HSE06 run on ordered Cs2CaCl2I0.5Br1.5 in Amm2, No. 38, uniaxial strain ∥ [010]: -1% finished: theoretical VBM–CBM gap = 5.48 eV
PBEsol+D3(BJ) run on CdSnS in P3m1, No. 156, (0001) plane strained biaxially by +1.2% finished: theoretical VBM–CBM gap = 0.00 eV
SCAN0 run on La3AsS3 in P2_1/m, No. 11, uniaxial strain ∥ [001]: +0.8% finished: theoretical VBM–CBM gap = 1.72 eV
HSE06 run on HgMg4S5 in I-4 finished: theoretical VBM–CBM gap = 3.45 eV
LDA run on Zn2HgS3 in P1 finished: theoretical VBM–CBM gap = 0.61 eV
r2SCAN+rVV10 run on LaCoPb6 in P4/mmm finished: theoretical VBM–CBM gap = 0.00 eV
PBEsol+SOC run on CrBrI2 in Cmcm, No. 63 (remark: not the ground state) finished: theoretical VBM–CBM gap = 0.74 eV
HSE06 run on manganese(II) molybdate (MnMoO4) in P4/nbm, No. 125 (remark: not the ground state) finished: theoretical VBM–CBM gap = 2.29 eV
r2SCAN run on NaBa4Ta3O12 in Im-3m, +4.5% shear strain between [110] and [001] finished: theoretical VBM–CBM gap = 3.39 eV
GW (G0W0 from HSE06) run on tripotassium hexafluoroaluminate (K3AlF6) in I4/m, No. 87, same cell size and shape as Rb3AlF6 finished: theoretical VBM–CBM gap = 10.58 eV
HSE12s run on HfTi2Zn2Al2 in C2/m finished: theoretical VBM–CBM gap = 0.00 eV
PBEsol run on LiNbRhAl in F-43m, No. 216 (remark: doubtful: the gap is so narrow that the bands may be crossed or inverted) finished: theoretical VBM–CBM gap = 0.08 eV